First-principles data

compound & space group & method & theoretical density [g/cc] & mean nearest-neighbour (NN) spacing [Å] & lattice parameter a [Å] & b [Å] & lattice constant c [Å] & angle β between the conventional lattice vectors a and c [degrees] \\
\hline
LiTaI$_{6}$ & C2/m & HSE06+D3 & 5.125 & 2.751 & 7.304 & 12.64 & 7.263 & 113.4 \\